Computed values

When the initial uptake of tricarbonyl(trimethylenemethane)ruthenium after the inhibitor (dimethylamino)trimethylsilane (100 Pa; a layer with a one-molecule gap in each cell wherever it stays) on hydrogen-terminated silicon (100) (2×1, one hydrogen per dimer atom) compared to amorphous SiO2 with 4.1 OH groups per square nanometer (precursor at 10 Pa) is calculated with transition-state theory on ωB97M-V//r²SCAN+rVV10 (no better than guessing on published processes) (remark: r2SCAN+rVV10 missed its lab check on sticking probabilities; first steps on ideal surfaces, not a film's selectivity; one patch of a glass that a learned potential made; the reference surface relaxed to a lower form; the slab has a lower form; this approach missed its lab check on selectivity; uptake on H-terminated Si is rough; uptake on SiO2 is rough), the log10 of the uptake rate on hydrogen-terminated silicon relative to SiO2 at 150 °C is -0.2 and the log10 of the uptake rate on hydrogen-terminated silicon relative to SiO2 at 250 °C is 1.3.